Formula & Symmetry & System & Theory & Remark & Log10 of the solubility in P atoms per host atom (100 °C) & Log10 of the solubility in P atoms per host atom (400 °C) & Log10 of the solubility in P atoms per host atom (800 °C) \\
\hline
IrAl & Pm-3m & interstitial P, under 1 bar each of PH3 and H2, if no compound forms & DFT-r2SCAN & not checked against measurements; the real crystal is probably full of vacancies, unlike this ideal one; the small cell strains the interstitial, raising its energy & -92.5 & -50.7 & -31.3 \\